At the r²SCAN level, Ge replacing Al in AgAlSe2 (P-4m2) (sublattice concentration 1/8) shows a lattice constant a of 3.968 Å, a lattice constant c of 6.324 Å, an average nearest-neighbor distance at the 4-coordinate dopant site of 2.560 Å and a volumetric strain based on volume per atom of 1.222 %.

At the HISS level, the (111) surface of Li2PtH6 (Fm-3m) (7.6 Å film) shows an E_vac − E_CBM of 2.35 eV.

At the LDA level, the (010) face of In5AsSb4 (Cm) (film thickness 9.1 Å) shows a valence band maximum below the vacuum level of 4.72 eV.

According to PET-OMAD-S (machine-learned potential), Na replacing Pb (site 1 of 3) in Pb6Se5Te (P-3m1) (sublattice concentration 1/18) has a substitution energy E_sub of -0.95 eV.

At the AM05 level, CaCdZn2 (P21/m) shows a computed bandgap energy of 0.00 eV.

At the SevenNet-0 (machine-learned potential) level, a neutral Sn vacancy (site 1 of 4) in SnSi2 (Pm) (24-atom supercell, Sn-rich conditions) shows a formation enthalpy of 1.10 eV.

At the BEEF-vdW level, Hg substituting for Al in Ti3ZnAl (C2/c) (1 in 6) shows a density of electronic states g(E) within roughly 0.4 eV on either side of the Fermi level of 0.986 states/eV per atom.

At the GGA-PBEsol level, Al replacing Sn (site 1 of 3) in Bi2Sn3As6 (Cm) (sublattice concentration 1/9) shows a density of electronic states g(E) within roughly 0.4 eV on either side of the Fermi level of 0.295 states/eV per atom.

According to r²SCAN, a neutral Pt interstitial in ScPt2Sn (P63/mmc) (32-atom cell, from the pure elements) has a formation enthalpy of 0.01 eV.

According to LDA, AgPtCu10 (I4/mmm) (remark: doubtful: it includes the strain energy of another functional's geometry) has a formation energy of 0.02 eV per atom.

According to AM05, a neutral As-on-Sb antisite defect (site 2 of 2) in Ga7As5Sb2 (P1) (28 atoms per supercell, pure elements as reference) (remark: doubtful: it includes the strain energy of another functional's geometry) has a formation enthalpy of -0.43 eV.

According to r²SCAN, a (11-20)-oriented slab of Cs4KH5 (film thickness ~9 Å, plane indexed on the ordered lattice) has a valence band maximum below the vacuum level of 3.12 eV.

According to HSE, the (110) face of BeSnSb2 (I-42d) (film thickness 10.7 Å) has a valence band maximum below the vacuum level of 4.89 eV.

According to PBEsol+D3(BJ), a neutral Ga vacancy (site 6 of 6) in InGa6P7 (R3m) (calculated in a cell of 42 atoms) (remark: doubtful: the moment doesn't fit the electron count, so bands are partly filled on this k-mesh) has a total magnetization of the cell of 0.835 μ_B and a maximum spin magnetic moment on a single atom of 0.106 μ_B.

According to optPBE-vdW, a neutral Fe vacancy (next to 8 Fe) in Fe5Co2Ni (I4/mmm) (32-atom cell, from the pure elements) (remark: doubtful: it includes the strain energy of another functional's geometry) has a formation enthalpy of 1.49 eV.

According to r2SCAN+SOC, the (10-10) face of ScPdP (P-62m) (film thickness 22.6 Å) (remark: doubtful: it includes the strain energy of another functional's geometry) has a surface energy σ of 1.77 J/m^2.